Computed values

tetragonal LaZnPO [#129] by DFT-r2SCAN => average volume per atom 18 Å³ per atom